Calculated properties

When a surface Ti atom (bonded to 8 Si, and to F of the adsorbate; 0.1 Å above the adsorbate-free surface's top heavy atom) beside reacted WF6 (split into F4W (on Si and Ti), F (on Si and Ti) and F (on Ti)) on pristine C54 TiSi₂(001) (areal coverage of 0.64 per square nanometer) is calculated with r2SCAN ΔSCF on r2SCAN+rVV10 geometries (remark: its lab check passed, but had no case like this; the thin slab distorts; the surface is metastable, as it has a lower form; its calibration, in a metal, may not carry over; other products may be lower), the Ti 2p3/2 binding energy (referenced to the Fermi level, calibrated to one measured line) is 454.16 eV.
We ran r2SCAN ΔSCF on a Ti atom (bonded to 1 O at 1.96 Å and 5 N at 2.07 to 2.16 Å; 2.0 Å from the defect's centre; in the electrode's outer plane) at an O vacancy (2.0 Å into the monoclinic HfO2(010) from the electrode's outer plane) in a stack of monoclinic HfO₂(010) sandwiched between TiN(001) electrodes with an excess of 3.7 O atoms/nm² (remark: atoms' shifts narrowly missed their lab check; one small model of the interface; includes a wider rearrangement of the stack; atoms move off their sites; the defect has rebonded away from its first site) and found that its Ti 2p3/2 binding energy relative to the Fermi level, calibrated to one measured line is 455.53 eV and its Ti 2p core-electron binding energy (CEBE) minus its mean inside the electrode without the defect is 0.57 eV.
We ran PBEsol ΔSCF on r2SCAN+rVV10 geometries on a surface Ti atom (bonded to 5 N, and to N of the adsorbate; 0.1 Å below the adsorbate-free surface's top heavy atom; one of 2 alike) beside the adsorbed product of the step Hf(NEtMe)4 → Hf(NEtMe)3* + NEtMe* on bare TiN(100) (coverage 0.86 per nm²) (remark: its lab check passed, but had no case like this; its calibration, in a metal, may not carry over; the product may have lower forms) and found that its Ti 2p3/2 binding energy (referenced to the Fermi level, calibrated to one measured line) is 454.65 eV.
We ran r2SCAN ΔSCF on r2SCAN+rVV10 geometries on a surface Ti atom (bonded to 5 O, and to N of the adsorbate; 1.5 Å below the adsorbate-free surface's top heavy atom) beside intact adsorbed SiMe3(NMe2) on hydroxylated (001) face of anatase-phase TiO₂ bearing 4.7 terminal OH groups per square nanometer (areal coverage of 0.78 per square nanometer) (remark: its lab check passed, but had no case like this; the real surface's full reconstruction is left out; its calibration, in a metal, may not carry over; at best metastable, as a reacted form is lower; less sure for a transition metal in a compound) and found that its Ti 2p3/2 binding energy (referenced to the vacuum level of the adsorbate-free surface, calibrated to one measured line) is 463.32 eV.